Calculated properties

formula & system & method & remark & ΔBE(O 1s) relative to the O mean in the defect-free film [eV] \\
\hline
glassy InGaZnO4 & O atom (of a hydroxyl; neighbours Ga at 1.90 Å (which has 4 O), In at 2.32 Å (6 O); H at 0.982 Å; 0.98 Å from the defect) at interstitial H (charge -1; as a hydroxyl; nearest metals Ga at 2.4 Å, Zn at 2.6 Å, In at 2.8 Å, Ga at 3.1 Å and Zn at 3.3 Å) & r²SCAN ΔSCF & a learned potential made the glass; metals trap two of the electrons, and in HSE06 such forms are almost never as stable as charge +1; includes a lasting rearrangement of the glass; without the cell's charged background, about 0.2 eV higher per unit of positive charge & 1.29 \\